| crystal | theory | r(O···H) of the scissile bond in the transition structure [Å] | transition-state H–Br distance for the bond being formed [Å] | magnitude of the imaginary vibrational wavenumber at the saddle point, slab kept rigid [cm^-1] | Bader charge on the adsorbate in the transition state (net) [e] | change in forward activation energy on including zero-point energy [eV] |
|---|---|---|---|---|---|---|
| step in which adsorbed CH3CH2OH and adsorbed Br react to give adsorbed CH3CH2O and adsorbed HBr on W(110) | rev-vdW-DF2 | 3.48 | 1.47 | 121 | -0.65 | -0.15 |